Simulation summary

Ca3Se2Te in P-3m1, hole-type charge carriers by r²SCAN+SOC => thermopower S with 1e+18 carriers/cm³ at 600 K 521 uV/K, thermopower S with 1e+19 carriers/cm³ at 600 K 325 uV/K, thermopower S with 1e+20 carriers/cm³ at 600 K 149 uV/K, thermopower S with 1e+21 carriers/cm³ at 600 K 53 uV/K
Be2F5Rb in C2, free carriers (electrons) by r²SCAN+SOC => thermopower S with 1e+18 carriers/cm³ at 600 K -515 uV/K, thermopower S with 1e+19 carriers/cm³ at 600 K -318 uV/K, thermopower S with 1e+20 carriers/cm³ at 600 K -140 uV/K
PNF2 in Cmc21, holes by r²SCAN+SOC => thermopower S with 1e+18 carriers/cm³ at 600 K 853 uV/K, thermopower S with 1e+19 carriers/cm³ at 600 K 654 uV/K, thermopower S with 1e+20 carriers/cm³ at 600 K 456 uV/K, thermopower S with 1e+21 carriers/cm³ at 600 K 258 uV/K
GeMg2N4Ti in Pmn21, free carriers (electrons) by r²SCAN+SOC => thermopower S with 1e+18 carriers/cm³ at 600 K -639 uV/K, thermopower S with 1e+19 carriers/cm³ at 600 K -441 uV/K, thermopower S with 1e+20 carriers/cm³ at 600 K -248 uV/K, thermopower S with 1e+21 carriers/cm³ at 600 K -98 uV/K
IrNdSi3 in I4mm, free carriers (electrons) by HSE06 hybrid DFT => thermopower S with 1e+18 carriers/cm³ at 600 K 7 uV/K, thermopower S with 1e+19 carriers/cm³ at 600 K 7 uV/K, thermopower S with 1e+20 carriers/cm³ at 600 K 7 uV/K, thermopower S with 1e+21 carriers/cm³ at 600 K 6 uV/K
SnGe3Te4 in R3m, holes by HSE06+SOC => thermopower S with 1e+18 carriers/cm³ at 600 K 109 uV/K, thermopower S with 1e+19 carriers/cm³ at 600 K 182 uV/K, thermopower S with 1e+20 carriers/cm³ at 600 K 151 uV/K
As3Ca2Zn2 in C2/m, free carriers (electrons) by HSE06+SOC => thermopower S with 1e+18 carriers/cm³ at 600 K -541 uV/K, thermopower S with 1e+19 carriers/cm³ at 600 K -346 uV/K, thermopower S with 1e+20 carriers/cm³ at 600 K -164 uV/K, thermopower S with 1e+21 carriers/cm³ at 600 K -32 uV/K
Mg2Sb2Yb in P-3m1, hole-type charge carriers by HSE06+SOC => thermopower S with 1e+18 carriers/cm³ at 600 K 452 uV/K, thermopower S with 1e+19 carriers/cm³ at 600 K 274 uV/K, thermopower S with 1e+20 carriers/cm³ at 600 K 138 uV/K, thermopower S with 1e+21 carriers/cm³ at 600 K 71 uV/K
Au3NbSe2Te2 in Cmm2, hole-type charge carriers by HSE06+SOC => thermopower S with 1e+18 carriers/cm³ at 600 K 466 uV/K, thermopower S with 1e+19 carriers/cm³ at 600 K 276 uV/K, thermopower S with 1e+20 carriers/cm³ at 600 K 136 uV/K, thermopower S with 1e+21 carriers/cm³ at 600 K 76 uV/K
TlHCO2 in Pnna, free carriers (electrons) by HSE06+SOC => thermopower S with 1e+18 carriers/cm³ at 600 K -601 uV/K, thermopower S with 1e+19 carriers/cm³ at 600 K -404 uV/K, thermopower S with 1e+20 carriers/cm³ at 600 K -226 uV/K, thermopower S with 1e+21 carriers/cm³ at 600 K -107 uV/K
SrCa2SbN in P4/mmm, holes by r²SCAN+SOC (remark: The undoped crystal's own electrons and holes change the coefficient by 10 μV/K or more up to 10¹⁸ per cm³ at 600 K and up to 10¹⁹ at 900 K, and the second set's often at heavier doping and lower temperature too. Those values hang on the gap, and on giving electrons and holes the same relaxation time. r2SCAN usually makes a gap too narrow. HSE06 gives these bands a gap of 0.87 eV) => thermopower S with 1e+18 carriers/cm³ at 600 K 435 uV/K, thermopower S with 1e+19 carriers/cm³ at 600 K 272 uV/K, thermopower S with 1e+20 carriers/cm³ at 600 K 125 uV/K, thermopower S with 1e+21 carriers/cm³ at 600 K 59 uV/K
BiF7Sr in P21/m, free carriers (electrons) by HSE06+SOC => thermopower S with 1e+18 carriers/cm³ at 600 K -573 uV/K, thermopower S with 1e+19 carriers/cm³ at 600 K -376 uV/K, thermopower S with 1e+20 carriers/cm³ at 600 K -189 uV/K, thermopower S with 1e+21 carriers/cm³ at 600 K -54 uV/K
MgN2Zr in R-3m, free carriers (electrons) by r²SCAN+SOC => thermopower S with 1e+18 carriers/cm³ at 600 K -585 uV/K, thermopower S with 1e+19 carriers/cm³ at 600 K -388 uV/K, thermopower S with 1e+20 carriers/cm³ at 600 K -199 uV/K, thermopower S with 1e+21 carriers/cm³ at 600 K -64 uV/K
BrF6K in R-3m, hole-type charge carriers by HSE06+SOC => thermopower S with 1e+18 carriers/cm³ at 600 K 784 uV/K, thermopower S with 1e+19 carriers/cm³ at 600 K 585 uV/K, thermopower S with 1e+20 carriers/cm³ at 600 K 387 uV/K, thermopower S with 1e+21 carriers/cm³ at 600 K 195 uV/K
Ag2HgS2SnTe2 in C2, free carriers (electrons) by r²SCAN+SOC (remark: The undoped crystal's own electrons and holes change the coefficient by 10 μV/K or more up to 10¹⁸ per cm³ at 600 K and up to 10¹⁹ at 900 K, and the second set's often at heavier doping and lower temperature too. Those values hang on the gap, and on giving electrons and holes the same relaxation time. r2SCAN usually makes a gap too narrow. HSE06 gives these bands a gap of 0.58 eV) => thermopower S with 1e+18 carriers/cm³ at 600 K -146 uV/K, thermopower S with 1e+19 carriers/cm³ at 600 K -119 uV/K, thermopower S with 1e+20 carriers/cm³ at 600 K -85 uV/K
BaO4Sr in C2/m, free carriers (electrons) by r²SCAN+SOC => thermopower S with 1e+18 carriers/cm³ at 600 K -724 uV/K, thermopower S with 1e+19 carriers/cm³ at 600 K -526 uV/K, thermopower S with 1e+20 carriers/cm³ at 600 K -329 uV/K, thermopower S with 1e+21 carriers/cm³ at 600 K -143 uV/K
As2K2Pt in Cmcm, free carriers (electrons) by r²SCAN+SOC (remark: The undoped crystal's own electrons and holes change the coefficient by 10 μV/K or more up to 10¹⁸ per cm³ at 300 K, up to 10²⁰ at 600 K and up to 10²⁰ at 900 K, and the second set's often at heavier doping and lower temperature too. Those values, of which some even have their sign reversed, hang on the gap, and on giving electrons and holes the same relaxation time. r2SCAN usually makes a gap too narrow. HSE06 gives these bands a gap of 0.86 eV) => thermopower S with 1e+18 carriers/cm³ at 600 K 35 uV/K, thermopower S with 1e+19 carriers/cm³ at 600 K -77 uV/K, thermopower S with 1e+20 carriers/cm³ at 600 K -298 uV/K, thermopower S with 1e+21 carriers/cm³ at 600 K -127 uV/K
F12PdSb2 in P-1, hole-type charge carriers by HSE06+SOC (remark: The holes are so heavy that they may hop rather than move in bands, which the calculation assumes) => thermopower S with 1e+18 carriers/cm³ at 600 K 797 uV/K, thermopower S with 1e+19 carriers/cm³ at 600 K 599 uV/K, thermopower S with 1e+20 carriers/cm³ at 600 K 400 uV/K, thermopower S with 1e+21 carriers/cm³ at 600 K 193 uV/K
beta-HgS, free carriers (electrons) by HSE06+SOC => thermopower S with 1e+18 carriers/cm³ at 600 K -206 uV/K, thermopower S with 1e+19 carriers/cm³ at 600 K -88 uV/K
AgPbTb in P63mc, hole-type charge carriers by r²SCAN+SOC (remark: The undoped crystal's own electrons and holes change the coefficient by 10 μV/K or more up to 10²⁰ per cm³ at 300 K, up to 10²⁰ at 600 K and up to 10²¹ at 900 K, and the second set's often at heavier doping and lower temperature too. Those values, of which some even have their sign reversed, hang on the overlap, and on giving electrons and holes the same relaxation time. r2SCAN can close a real gap. In the DFT code and without spin-orbit coupling, HSE06 gives these bands no gap) => thermopower S with 1e+18 carriers/cm³ at 600 K -28 uV/K, thermopower S with 1e+19 carriers/cm³ at 600 K -28 uV/K, thermopower S with 1e+20 carriers/cm³ at 600 K -26 uV/K, thermopower S with 1e+21 carriers/cm³ at 600 K 20 uV/K
scrutinyite-type O2Sn, free carriers (electrons) by HSE06+SOC => thermopower S with 1e+18 carriers/cm³ at 600 K -390 uV/K, thermopower S with 1e+19 carriers/cm³ at 600 K -200 uV/K, thermopower S with 1e+20 carriers/cm³ at 600 K -63 uV/K
GeSe in R-3m, holes by HSE06+SOC => thermopower S with 1e+18 carriers/cm³ at 600 K -97 uV/K, thermopower S with 1e+19 carriers/cm³ at 600 K 18 uV/K, thermopower S with 1e+20 carriers/cm³ at 600 K 129 uV/K
K3YF6 in P21/c, holes by r²SCAN+SOC (remark: The holes are so heavy that they may hop rather than move in bands, which the calculation assumes) => thermopower S with 1e+18 carriers/cm³ at 600 K 867 uV/K, thermopower S with 1e+19 carriers/cm³ at 600 K 669 uV/K, thermopower S with 1e+20 carriers/cm³ at 600 K 470 uV/K, thermopower S with 1e+21 carriers/cm³ at 600 K 272 uV/K
HgMgP4Si2 in I-4, hole-type charge carriers by HSE06+SOC => thermopower S with 1e+18 carriers/cm³ at 600 K 747 uV/K, thermopower S with 1e+19 carriers/cm³ at 600 K 549 uV/K, thermopower S with 1e+20 carriers/cm³ at 600 K 353 uV/K, thermopower S with 1e+21 carriers/cm³ at 600 K 166 uV/K
AgLaO2 in R-3m, free carriers (electrons) by HSE06+SOC => thermopower S with 1e+18 carriers/cm³ at 600 K -668 uV/K, thermopower S with 1e+19 carriers/cm³ at 600 K -470 uV/K, thermopower S with 1e+20 carriers/cm³ at 600 K -276 uV/K, thermopower S with 1e+21 carriers/cm³ at 600 K -109 uV/K
Mg6O8Si in Fm-3m, hole-type charge carriers by r²SCAN+SOC => thermopower S with 1e+18 carriers/cm³ at 600 K 862 uV/K, thermopower S with 1e+19 carriers/cm³ at 600 K 664 uV/K, thermopower S with 1e+20 carriers/cm³ at 600 K 465 uV/K, thermopower S with 1e+21 carriers/cm³ at 600 K 266 uV/K
kesterite Cu2GeS4Zn in I-4, hole-type charge carriers by HSE06+SOC => thermopower S with 1e+18 carriers/cm³ at 600 K 683 uV/K, thermopower S with 1e+19 carriers/cm³ at 600 K 486 uV/K, thermopower S with 1e+20 carriers/cm³ at 600 K 294 uV/K, thermopower S with 1e+21 carriers/cm³ at 600 K 125 uV/K
Al2S8Zn5 in I-4m2, free carriers (electrons) by HSE06+SOC => thermopower S with 1e+18 carriers/cm³ at 600 K -400 uV/K, thermopower S with 1e+19 carriers/cm³ at 600 K -211 uV/K, thermopower S with 1e+20 carriers/cm³ at 600 K -85 uV/K
Mg3Sn(CO3)4 in R32, holes by r²SCAN+SOC (remark: The holes are so heavy that they may hop rather than move in bands, which the calculation assumes) => thermopower S with 1e+18 carriers/cm³ at 600 K 802 uV/K, thermopower S with 1e+19 carriers/cm³ at 600 K 604 uV/K, thermopower S with 1e+20 carriers/cm³ at 600 K 405 uV/K, thermopower S with 1e+21 carriers/cm³ at 600 K 205 uV/K
FPtS4 in P-1, hole-type charge carriers by r²SCAN+SOC => thermopower S with 1e+18 carriers/cm³ at 600 K 686 uV/K, thermopower S with 1e+19 carriers/cm³ at 600 K 488 uV/K, thermopower S with 1e+20 carriers/cm³ at 600 K 296 uV/K, thermopower S with 1e+21 carriers/cm³ at 600 K 128 uV/K
K2Al2O3F2 in C2/m, electrons by HSE06+SOC => thermopower S with 1e+18 carriers/cm³ at 600 K -493 uV/K, thermopower S with 1e+19 carriers/cm³ at 600 K -298 uV/K, thermopower S with 1e+20 carriers/cm³ at 600 K -124 uV/K
AlNOZn in Pmc21, hole-type charge carriers by r²SCAN+SOC => thermopower S with 1e+18 carriers/cm³ at 600 K 700 uV/K, thermopower S with 1e+19 carriers/cm³ at 600 K 502 uV/K, thermopower S with 1e+20 carriers/cm³ at 600 K 305 uV/K, thermopower S with 1e+21 carriers/cm³ at 600 K 123 uV/K